* Mg diffusion along the coincidence interface of Mo(001) with TiN(001), 8:9 lattice match, 45° rotation, strains of -0.7% and -0.7% in TiN: DFT-PBEsol (remark: the same calculation in r2SCAN missed its lab check; an idealized interface) substitutional magnesium energy relative to the most stable magnesium state there 0.00 eV, energy difference between the substitutional Mg–vacancy pair on Mo sites and the most stable state of Mg there 0.57 eV, Mg interstitial(cy) energy relative to the Mg ground-state configuration there 1.74 eV
* the reaction AlH2(CH2CHCH2)* → AlH2* + CH2CHCH2* on Al-terminated NiAl(100): RPBE//rev-vdW-DF2 (remark: this method puts whole depositions too far uphill) surface reaction energy ΔE, each adsorbate in its own cell -0.57 eV
* aqueous oxidation of the Si-As bond of SiF3-AsH2 (a cluster model of arsenic-doped silicon) by H2O2, explicit solvation by 3 extra waters, 1 molar etchant, oxidation in more than one elementary step: r2SCAN-D4/SMD//B3LYP-D4 (remark: this method missed its lab check) activation free energy at 25 °C (largest rise from the reactants or any earlier minimum) 31.2 kJ mol⁻¹, log10 of the Eyring rate constant per bond (s⁻¹) at 25 °C and 1 M etchant 7.3
* aluminum nitride, Zn(Al)–Ca(Al) center, charge -1, spin 1/2, about Cs symmetry, nucleus: N with 4 Al at 1.86 to 1.91 Å, 2.79 Å from the atom with the most spin, mean of 2 alike: DFT-HSE06 ¹⁴N isotropic hyperfine coupling constant 3.35 MHz, dipolar hyperfine coupling T of ¹⁴N (A∥ = A_iso + 2T) 2.38 MHz, Voronoi atomic spin population ρ 0.040 electrons, s-orbital spin population in the atom's PAW sphere 0.002 electrons, p contribution to the site's PAW-sphere spin magnetisation 0.030 electrons
* a Si vacancy near the interface of SiO2 on 4H-SiC(1-100), 5.5 Å into the 4H-SiC from interface 1, at a site bonded to 4 C: DFT-HSE06 (remark: one site in one model; the defect moves or rebonds away from this site; this method missed its lab check) E_opt(+1 → 0) above EV of 4H-SiC 2.59 eV, reorganisation energy released in charge state 0 after vertical charge transition from +1 0.53 eV, E_opt(0 → +1) above EV of 4H-SiC 1.52 eV, reorganisation energy released in charge state +1 after vertical charge transition from 0 0.54 eV, configuration coordinate displacement ΔQ for the +1/0 transition 1.7 amu^½ Å
* SnO₂ in the amorphous state, reaction Sn-O + CH3OH → Sn-OCH3 + H-O of one molecule with one Sn-O bond, product of attack at the Sn of one SnO6 unit, on a typical 2.11 Å bond whose leaving O was shared by 3 Sn at 104° and 104° to it: r2SCAN+rVV10 (remark: a learned potential made the glass; other bonds change too; the molecule falls apart with no barrier) net atomic charge on the attacked Sn (Bader) 2.55 e, net Bader charge on the departing O -1.28 e, atoms-in-molecules (AIM) net charge of the molecule's oxygen -1.22 e, Bader effective charge of the H atom that undergoes transfer 0.62 e
* O-vacancy hopping along the (110) twin boundary in monoclinic HfO₂, Q = +2: DFT-r2SCAN (remark: this method missed its lab check; no finite-size charge correction) [001] migration barrier 0.82 eV, migration barrier in the plane, perpendicular to [001] 0.85 eV, excess migration barrier over bulk for the easiest direction 0.01 eV
* Zn₄SeS₃ (space group #215), point defect Bi(S), ordered phase of the alloy: DD-RSH-CAM (remark: this method missed its lab check on levels) E_ZPL (hole capture, initial charge -1) 2.04 eV, Franck–Condon shift for hole capture at charge -1 0.45 eV, avg. phonon energy (h⁺ capture at q = -1) 25 meV, HR factor S, lower limit (h⁺ capture, charge state -1) 18.3, crossing-point barrier for nonradiative multiphonon hole capture by the center in charge state -1 1.40 eV, luminescence band maximum for radiative capture of a hole by the defect with charge -1 1.59 eV
* titanium nitride (space group #225), randomly distributed substitutional S on N sites, concentration 24% on the nitrogen sublattice, 12.0 per 100 sites overall: r2SCAN on PBEsol geometries density of states at the Fermi level 0.46 states/(eV atom)
* gas-phase proton-transfer reaction MoF₅ + CH₃OH → Mo(CH₃O)F₄ + HF: PW6B95-D3(BJ)//ωB97X-D3(BJ) (remark: the same calculation in ωB97M-V missed its lab check on activation energies) ΔH‡ (298 K, doublet path, vs. separated reactants) -20.7 kJ mol⁻¹
* gallium-doped Si₃Ge (P-4m2) containing 1.9×10²⁰ cm⁻³ of substitutional Ga_Ge (1.56% of that sublattice), atomically ordered alloy, neutral dopants on a regular lattice, r2SCAN cell of the dopant-free crystal, SOC off: TASK on r2SCAN geometries (remark: not checked against measurements) shift of the valence band maximum on doping, referenced to the host atomic cores 0.048 eV, unfolded weight at the valence band edge Ev 94 %, fraction of the valence band edge state on gallium 2.0 %, host-core-aligned shift of the conduction band minimum (CBM) with doping 0.019 eV, unfolded weight at the conduction band edge Ec 99 %, percentage contribution of gallium to the conduction band minimum (CBM) 0.4 %
* amorphous indium zinc oxide with an atomic In:Zn ratio of 1:3, O atom (bonded to 1 In and 3 Zn; 3.46 Å from the defect) at an O vacancy (charge +2; the missing O was bonded to 4 Zn; nearest metals Zn at 1.8 Å, Zn at 1.9 Å, Zn at 2.0 Å, Zn at 2.1 Å and Zn at 3.0 Å): DFT-r2SCAN (remark: such values missed their lab check; a learned potential made the glass) NQCC C_Q for ¹⁷O 1.05 MHz, ηQ 0.86